DFT results

- GeS$_2$ glass, one Ar atom, most stable location in one simulation box, center-to-nearest-atom distance in undisturbed glass: 3.01 Å, shortest contact: Ar···S 3.46 Å: rev-vdW-DF2 on r²SCAN+rVV10 geometries (remark: not checked against measurements; a learned potential made the glass) E$_{sol}$ (vs. free gas, < 0 if bound) -0.05 eV
- an extra Li atom in amorphous Zr2Al2O7, charge +1, Fermi level at mid-gap, mean over cells' lowest sites: HSE06 on r²SCAN geometries (remark: not checked against measurements; a learned potential made the glass) solution energy relative to an isolated Li atom -4.01 eV
- interstitial Mo in a-SiN:H with 20 at.% H, charge state +1, E$_F$ at midgap, averaged over the lowest-energy site of each cell: r²SCAN+rVV10 on r²SCAN geometries (remark: not checked against measurements; the glass is a bond-switching model) dissolution energy relative to bulk Mo 2.75 eV, solution energy relative to an isolated Mo atom -3.24 eV
- CuAl$_2$ (#140), Hf substituting for Al (HfAl): DFT-r2SCAN (remark: not checked against measurements) dissolution energy of Hf with elemental bulk Hf and Al as reference states -0.42 eV
- Ta$_2$N (#162), Ag substituting for Ta (AgTa): PBEsol on r²SCAN geometries (remark: not checked against measurements) dissolution energy of Ag with elemental bulk Ag and Ta as reference states 3.35 eV
- an extra Sr atom in fluorosilicate glass (SiOF) with 7% F, charge 0, mean over cells' lowest sites: HSE06 on r²SCAN geometries (remark: not checked against measurements; the glass is a bond-switching model) solution energy relative to an isolated Sr atom -1.84 eV
- Si$_4$O$_5$N$_2$ glass, one NH3 molecule, most stable location in one simulation box, center-to-nearest-atom distance in undisturbed glass: 2.32 Å, shortest contact: N···Si 2.01 Å: r²SCAN on r²SCAN+rVV10 geometries (remark: not checked against measurements; a learned potential made the glass) E$_{sol}$ (vs. free gas, < 0 if bound) -0.72 eV
- amorphous SiOCN with 11% H and one added Al atom, charge state +1, E$_F$ at midgap, averaged over the lowest-energy site of each cell: PBEsol on r²SCAN geometries (remark: not checked against measurements; the glass is a bond-switching model) dissolution energy relative to bulk Al 0.63 eV, solution energy relative to an isolated Al atom -3.18 eV
- an extra Ge atom in hydrogenated amorphous silicon carbonitride (SiCN:H) with 39% H, charge +1, Fermi level at mid-gap, mean over cells' lowest sites: HSE06 on r²SCAN geometries (remark: not checked against measurements; the glass is a bond-switching model) solution energy relative to an isolated Ge atom -1.21 eV
- an extra Ga atom in organosilicate glass (SiCOH) with one methyl group to each Si, charge 0, mean over cells' lowest sites: r²SCAN+rVV10 on r²SCAN geometries (remark: not checked against measurements; the glass is a bond-switching model) dissolution energy relative to bulk Ga 2.47 eV, solution energy relative to an isolated Ga atom -0.56 eV
- Ti2CN (I41/amd), Si on N's site, an ordered alloy: optB86b-vdW on r²SCAN geometries (remark: not checked against measurements) defect formation energy of dissolved Si, chemical potentials set by bulk Si and N$_2$ 6.12 eV
- extra Al atom in methyl-doped organosilicate glass (SiCOH) at one CH3 to three Si, charge state +2, E$_F$ at midgap, averaged over the lowest-energy site of each cell: DD-PBE0 on r²SCAN geometries (remark: not checked against measurements; the glass is a bond-switching model) solution energy relative to an isolated Al atom -1.21 eV